Computed values

With r2SCAN, we obtain for orthorhombic barium monosilicide (BaSi) (space group Cmcm, No. 63) a small-sphere absorption in water over the 400–700 nm range of 12 μm²/μm³ and a small-sphere absorption in water over the 700–1350 nm range of 5.6 μm²/μm³. Calculations on monoclinic TiTeSe (space group P2₁/m, No. 11) with r²SCAN+rVV10 yield a small-sphere absorption in water over the 400–700 nm range of 15 μm²/μm³ and a small-sphere absorption in water over the 700–1350 nm range of 6.0 μm²/μm³. With r2SCAN, we obtain for Y5Ag4Zn (space group P4/mmm) a small-sphere absorption in water over the 400–700 nm range of 30 μm²/μm³ and a small-sphere absorption in water over the 700–1350 nm range of 8.1 μm²/μm³. With r2SCAN, we obtain for Ag4In5Ga (space group C2/m) a small-sphere absorption in water over the 400–700 nm range of 7.5 μm²/μm³ and a small-sphere absorption in water over the 700–1350 nm range of 1.7 μm²/μm³. Calculations on hexagonal NaPt₃B (space group P6/mmm, No. 191) with r2SCAN yield a small-sphere absorption in water over the 400–700 nm range of 20 μm²/μm³ and a small-sphere absorption in water over the 700–1350 nm range of 4.7 μm²/μm³. With r2SCAN, we obtain for cubic CaLa₇ (space group Fm3̄m, No. 225) a small-sphere absorption in water over the 400–700 nm range of 15 μm²/μm³ and a small-sphere absorption in water over the 700–1350 nm range of 3.3 μm²/μm³. Calculations on rhombohedral Rh₄CuGa₃ (space group R3̄m, No. 166) with r2SCAN yield a small-sphere absorption in water over the 400–700 nm range of 16 μm²/μm³ and a small-sphere absorption in water over the 700–1350 nm range of 6.5 μm²/μm³. With r2SCAN, we obtain for Pt9ZnSb2 (space group P4/mmm) a small-sphere absorption in water over the 400–700 nm range of 8.1 μm²/μm³ and a small-sphere absorption in water over the 700–1350 nm range of 2.2 μm²/μm³. With r2SCAN, we obtain for monoclinic La₃MgPt (space group C2/m, No. 12) a small-sphere absorption in water over the 400–700 nm range of 25 μm²/μm³ and a small-sphere absorption in water over the 700–1350 nm range of 4.5 μm²/μm³. With r2SCAN, we obtain for rhombohedral Ce₂Ir₃Cu (space group R3̄m, No. 166) a small-sphere absorption in water over the 400–700 nm range of 11 μm²/μm³ and a small-sphere absorption in water over the 700–1350 nm range of 3.3 μm²/μm³. Calculations on monoclinic Zr₂Se₂S (space group C2/c, No. 15) with r2SCAN yield a small-sphere absorption in water over the 400–700 nm range of 18 μm²/μm³ and a small-sphere absorption in water over the 700–1350 nm range of 11 μm²/μm³. With r2SCAN, we obtain for UMnAl2 (space group Cmcm) a small-sphere absorption in water over the 400–700 nm range of 12 μm²/μm³ and a small-sphere absorption in water over the 700–1350 nm range of 4.3 μm²/μm³. Calculations on tetragonal Ba₂PdIn₇ (space group P4̄m2, No. 115) with r2SCAN yield a small-sphere absorption in water over the 400–700 nm range of 16 μm²/μm³ and a small-sphere absorption in water over the 700–1350 nm range of 5.6 μm²/μm³. With r2SCAN, we obtain for MgHfZnGa (space group Pmmm) a small-sphere absorption in water over the 400–700 nm range of 13 μm²/μm³ and a small-sphere absorption in water over the 700–1350 nm range of 5.8 μm²/μm³. Calculations on hexagonal Ti₂Ni₃Si (space group P6₃/mmc, No. 194) with r2SCAN yield a small-sphere absorption in water over the 400–700 nm range of 13 μm²/μm³ and a small-sphere absorption in water over the 700–1350 nm range of 4.5 μm²/μm³. Calculations on orthorhombic Sr₂Zn₅In (space group Cmcm, No. 63) with r2SCAN yield a small-sphere absorption in water over the 400–700 nm range of 22 μm²/μm³ and a small-sphere absorption in water over the 700–1350 nm range of 4.5 μm²/μm³. With r2SCAN, we obtain for monoclinic CuGeSiP₃ (space group Cm, No. 8) a small-sphere absorption in water over the 400–700 nm range of 4.8 μm²/μm³ and a small-sphere absorption in water over the 700–1350 nm range of 0.81 μm²/μm³. With r2SCAN, we obtain for tetragonal YPt₂GaSi (space group P4/nmm, No. 129) a small-sphere absorption in water over the 400–700 nm range of 24 μm²/μm³ and a small-sphere absorption in water over the 700–1350 nm range of 6.9 μm²/μm³. Calculations on tetragonal HfVRh₆ (space group P4/mmm, No. 123) with r2SCAN yield a small-sphere absorption in water over the 400–700 nm range of 9.3 μm²/μm³ and a small-sphere absorption in water over the 700–1350 nm range of 2.2 μm²/μm³. With r2SCAN, we obtain for orthorhombic W₃CrB₂ (space group Fmm2, No. 42) a small-sphere absorption in water over the 400–700 nm range of 11 μm²/μm³ and a small-sphere absorption in water over the 700–1350 nm range of 4.1 μm²/μm³. With r2SCAN, we obtain for tetragonal MgTiIrIn (space group P4mm, No. 99) a small-sphere absorption in water over the 400–700 nm range of 9.8 μm²/μm³ and a small-sphere absorption in water over the 700–1350 nm range of 3.0 μm²/μm³. With r2SCAN, we obtain for rhombohedral TiZn₃Ga₃ (space group R3̄m, No. 166) a small-sphere absorption in water over the 400–700 nm range of 9.9 μm²/μm³ and a small-sphere absorption in water over the 700–1350 nm range of 5.2 μm²/μm³. With r²SCAN+U, we obtain for tetragonal Ba₂V₂O₅ (space group P4/mmm, No. 123) a small-sphere absorption in water over the 400–700 nm range of 4.1 μm²/μm³ and a small-sphere absorption in water over the 700–1350 nm range of 5.4 μm²/μm³. With r2SCAN, we obtain for tetragonal Ba₂Pd₄CuGa₃ (space group P4̄m2, No. 115) a small-sphere absorption in water over the 400–700 nm range of 27 μm²/μm³ and a small-sphere absorption in water over the 700–1350 nm range of 6.0 μm²/μm³. Calculations on tetragonal SrScGa₂ (space group P4/mmm, No. 123) with r2SCAN yield a small-sphere absorption in water over the 400–700 nm range of 18 μm²/μm³ and a small-sphere absorption in water over the 700–1350 nm range of 5.9 μm²/μm³. Calculations on WC-type chromium monocarbide with r2SCAN yield a small-sphere absorption in water over the 400–700 nm range of 8.4 μm²/μm³ and a small-sphere absorption in water over the 700–1350 nm range of 2.6 μm²/μm³. With r2SCAN, we obtain for tetragonal BaRhPtGe₂ (space group I4̄m2, No. 119) a small-sphere absorption in water over the 400–700 nm range of 20 μm²/μm³ and a small-sphere absorption in water over the 700–1350 nm range of 7.0 μm²/μm³. With r2SCAN, we obtain for rhombohedral CoAuGe₂ (space group R3̄m, No. 166) a small-sphere absorption in water over the 400–700 nm range of 11 μm²/μm³ and a small-sphere absorption in water over the 700–1350 nm range of 4.8 μm²/μm³. With r2SCAN, we obtain for monoclinic Sc₄BiPTe₂ (space group P2/m, No. 10) a small-sphere absorption in water over the 400–700 nm range of 13 μm²/μm³ and a small-sphere absorption in water over the 700–1350 nm range of 7.1 μm²/μm³. With r2SCAN, we obtain for hexagonal HfIr₆Si₄ (space group P6̄m2, No. 187) a small-sphere absorption in water over the 400–700 nm range of 10 μm²/μm³ and a small-sphere absorption in water over the 700–1350 nm range of 4.6 μm²/μm³. With r2SCAN, we obtain for orthorhombic Cu₃Zn (space group Imm2, No. 44) a small-sphere absorption in water over the 400–700 nm range of 22 μm²/μm³ and a small-sphere absorption in water over the 700–1350 nm range of 2.1 μm²/μm³. Calculations on tetragonal LaBi₂Cu₂O₄S₂ (space group I4/mmm, No. 139) with r²SCAN+rVV10 yield a small-sphere absorption in water over the 400–700 nm range of 4.8 μm²/μm³ and a small-sphere absorption in water over the 700–1350 nm range of 0.93 μm²/μm³.